First-principles data

Calculations on orthorhombic FePd3Ni2 (Cmmm, #65) with r²SCAN yield a longitudinal speed of sound in a polycrystal of 5.343 km/s, a transverse speed of sound in a polycrystal of 2.758 km/s and an elastic Debye temperature of 389.6 K.

Calculations on trigonal VRu2MoN4 (P3m1, #156) with MACE-MPA-0 (machine-learned potential) yield a volume of 9.4 Å³/atom.

Calculations on orthorhombic Zr3Nb3Ir2 (Pmm2, #25) (+2.25% shear strain between [100] and [001]) with LDA yield a computed band gap of 0.00 eV.

Calculations on powellite (CaMoO4) (+6.75% shear strain between [110] and [001]) with WC yield an energy relative to the unstrained cell of 6.349 meV/atom and a shear stress of 2.344 GPa.

With r²SCAN, we obtain for hexagonal Ta3RhFe2Al3 (P-62m, #189) (on the lattice of Hf3RhFe2Al3) a bulk modulus of 115 GPa.

Calculations on orthorhombic Ca2Pt2Ga (Immm, #71) with r2SCAN+SOC yield a formation energy of -1.00 eV/atom.

Calculations on cubic MgLaYAl (P-43m, #215) with MACE-MPA-0 (machine-learned potential) yield a bulk modulus of 47 GPa.

Calculations on tetragonal MgRhCo2C (P4/mmm, #123) with HSE yield a magnetic moment of 0.54 μB/atom.